Computed values

Within rev-vdW-DF2, Ta(NMe2)5 adsorbed on bare Ru(0001) (non-dissociative adsorption, θ = 0.99 nm⁻²) (remark: the same calculation in r2SCAN+rVV10 missed its lab check; at best metastable, as a reacted form is lower in r2SCAN+rVV10) is found to have an E_ad (negative values indicate attraction to the surface) of -1.78 eV.
Within r²SCAN+rVV10, polar orthorhombic (Pca21) HfO2 with Pr on 12.5% of the cation sites and compensating vacancies on 3.12% of the O sites (stress-free, one quasi-random Hf28Pr4O62 cell, single domain, axis 1 the long one and 3 along the polarization as counted from fluorite) (remark: not checked against measurements; the polar phase is strongly distorted) is found to have an e33 of -0.48 C m⁻², an e31 of -0.24 C m⁻², an e32 of -0.57 C m⁻², an e15 of 0.22 C m⁻² and an e24 of 0.63 C m⁻².
the second transition state in the aqueous cleavage of the Al-N bond of [Al(OH)3-NH2]⁻ (a cluster model of AlN in an alkali) by HF2⁻ (3 further explicit waters, etchant at 1 mol/L, a path on which the metal first binds the new group; at this point: Al-N breaks) was studied in ωB97M-V/SMD//B3LYP-D4 (remark: continuum solvation is poor at so high a charge), where its Wiberg index of the scissile Al–N bond to the leaving group equals 0.10, its IAO charge on the central Al atom equals 1.50 e and its IAO charge on the leaving N equals -0.84 e.
Within ωB97M-V//ωB97X-D3(BJ), the gas-phase ion-pair formation e⁻ + HfI(NMe2)3 → HfI(NMe2)2⁺ + NMe2⁻ + e⁻ (remark: not checked against measurements) is found to have a reaction threshold energy from thermochemistry at 0 K of 9.77 eV.